DFT results

r2SCAN with HSE06's shift predicts that a-Sn0.56Mg0.21Ga0.16Zn0.07O1.64 (remark: a learned potential made the glass) has a refractive index at 633 nm of 1.982.
r2SCAN+rVV10 predicts that a-Se0.63Ge0.32As0.05 (remark: a learned potential made the glass) has a density of 4.259 g/cm³, a Young's modulus of 17.1 GPa, a mean coordination of 2.67, a mean bond length of 2.391 Å and a formation energy of -0.179 eV/atom.
r²SCAN gives a-Se0.43Ge0.25Te0.18As0.14 (remark: a learned potential made the glass) a static dielectric constant of 12.5.
r²SCAN predicts that a-InZnSnOx (In:Zn:Sn = 44:31:25) (remark: a learned potential made the glass) has a static dielectric constant of 15.3.
r²SCAN predicts that amorphous In42Sn40Ge18 oxide (remark: a learned potential made the glass) has a static dielectric constant of 15.9.
r2SCAN+D3 gives a-Te0.443S0.377Sb0.18 (remark: a learned potential made the glass) a formation energy of -0.0152 eV/atom.
r²SCAN predicts that a-InSnGaOx (In:Sn:Ga = 48:45:7) (remark: a learned potential made the glass) has a static dielectric constant of 14.8.
r²SCAN gives a-Ta0.5Zr0.5O2.25 (remark: a learned potential made the glass) a static dielectric constant of 21.7.
r2SCAN with HSE06's shift gives a-Te0.5Ge0.44As0.06 (remark: a learned potential made the glass) a refractive index at 1550 nm of 4.632.
r2SCAN with HSE06's shift gives amorphous Ge33Sb33Se34 (remark: a learned potential made the glass; this method failed a lab check: Tauc gap, between like materials) a theoretical Tauc gap of 0.574 eV.
r2SCAN+rVV10 gives a-Hf0.92Al0.08O1.96 (remark: a learned potential made the glass) a density of 9.105 g/cm³, a Young's modulus of 151 GPa, a mean coordination of the cations of 6.32, a mean bond length of 2.091 Å and a formation energy of -3.69 eV/atom.
r2SCAN+D3 predicts that a-S0.53As0.47 (remark: a learned potential made the glass) has a formation energy of -0.0419 eV/atom.
r²SCAN gives a-Zr0.5Te0.5Ox (remark: a learned potential made the glass) a static dielectric constant of 18.6.
r2SCAN with HSE06's shift predicts that a-Sb0.58Se0.42 (remark: a learned potential made the glass) has a refractive index at 1550 nm of 4.739.
r2SCAN with HSE06's shift predicts that amorphous hafnium zirconium lanthanum oxynitride (Zr/(Hf+Zr+La) = 0.26, La/(Hf+Zr+La) = 0.09, N/(N+O) = 0.43) (remark: a learned potential made the glass) has a theoretical Tauc gap of 3.26 eV and a refractive index at 633 nm of 2.483.
r2SCAN with HSE06's shift predicts that a-Te0.38As0.24Se0.23Ge0.15 (remark: a learned potential made the glass) has a refractive index at 1550 nm of 3.568.